First-principles data

beta-Ge3N4 in P63/m, -1.5% biaxial strain in the (0001) plane | PET-MAD-S 1.6 (machine-learned potential) | strain-induced change in total energy 7.068 meV/atom | ⟨σ$_∥$⟩ (tension positive) -6.360 GPa
NbO$_8$V$_3$ in Cmmm | DFT (PBEsol) | cell volume per atom 10.2 Å3/atom
CuPt-ordered In$_{0.5}$Ga$_{0.5}$As in R3m | WC (remark: without LO-TO splitting) | highest phonon wavenumber at q = 0 (without LO–TO splitting) 249 cm-1
BiS$_2$Tl in R$\bar{3}$m | PW91 | computed smallest direct gap 0.257 eV; vs lab value: band gap = 0.4 eV